Formula & System & Method & Remark & Result \\
\hline
clean TiO$_2$ anatase (101) & ordered monolayer of the carboxylic acid C13H26O2 (R-COOH → RCOO* + H*, R = dodecyl, H* on a surface anion), 3.45 molecules per square nanometre, with 2 in the computational cell & rev-vdW-DF2 & - & gauche defect count of the molecular tails 0 per cell; mean molecule–substrate bond count 1.5 per molecule; average adsorbate–substrate bond length d(O–Ti) 2.04 Å \\
pristine Ag(111) & ordered monolayer of the thiol C4H10S (R-SH → RS* + ½ H2, R = butyl), 5.56 molecules per square nanometre, with 2 in the computational cell & rev-vdW-DF2 & without the metal adatoms that real thiolates bind & gauche defect count of the molecular tails 0 per cell; mean molecule–substrate bond count 3 per molecule; average adsorbate–substrate bond length d(S–Ag) 2.64 Å \\
bare Cu(111) & ordered monolayer of the thiol C18H38S (R-SH → RS* + ½ H2, R = octadecyl), 4.55 molecules per nm², 1 per cell & rev-vdW-DF2 & without the metal adatoms that real thiolates bind & gauche defect count of the molecular tails 0 per cell; mean molecule–substrate bond count 2 per molecule; average adsorbate–substrate bond length d(S–Cu) 2.29 Å \\
pristine Co(0001) & ordered monolayer of the sulfonic acid C4H10O3S (R-SO3H → RSO3* + ½ H2, R = butyl), 3.81 molecules per square nanometre, with 1 in the computational cell & rev-vdW-DF2 & - & gauche defect count of the molecular tails 0 per cell; mean molecule–substrate bond count 2 per molecule; average adsorbate–substrate bond length d(O–Co) 2.00 Å \\
bare monoclinic HfO2(-111) & ordered monolayer of the thiol C4H10S (R-SH → RS* + H*, R = butyl, H* on a surface anion), 2.29 molecules per nm², 1 per cell & rev-vdW-DF2 & - & gauche defect count of the molecular tails 0 per cell; mean molecule–substrate bond count 2 per molecule; average adsorbate–substrate bond length d(S–Hf) 2.72 Å \\
clean TiN(100) surface & ordered monolayer of the phosphonic acid C12H27O3P (R-PO(OH)2 → RPO3* + H2, R = dodecyl), 3.74 molecules per square nanometre, with 1 in the computational cell & rev-vdW-DF2 & - & gauche defect count of the molecular tails 0 per cell; mean molecule–substrate bond count 3 per molecule; average adsorbate–substrate bond length d(O–Ti) 1.99 Å \\
pristine Ni(111) & ordered monolayer of the thiol C4H10S (R-SH → RS* + ½ H2, R = butyl), 5.5 molecules per square nanometre, with 2 in the computational cell & rev-vdW-DF2 & - & gauche defect count of the molecular tails 0 per cell; mean molecule–substrate bond count 3 per molecule; average adsorbate–substrate bond length d(S–Ni) 2.30 Å \\
pristine α-Al$_2$O$_3$(0001) & ordered monolayer of the phosphonic acid C8H19O3P (R-PO(OH)2 → RPO3H* + H*, R = octyl, H* on a surface anion), 5.11 molecules per square nanometre, with 1 in the computational cell & rev-vdW-DF2 & protons moved, so the layer isn't quite the equation's product; includes a rearrangement of the surface & gauche defect count of the molecular tails 0 per cell; mean molecule–substrate bond count 3 per molecule; average adsorbate–substrate bond length d(O–Al) 1.84 Å \\